Computed values

- Sc$_2$SnTe$_4$ (R$\bar{3}$m): r2SCAN+rVV10 volumetric mass density 5.55 g/cc, formation energy ΔE$_{cp}$ relative to the most competing phases 72 meV per atom, cohesive energy 4.17 eV per atom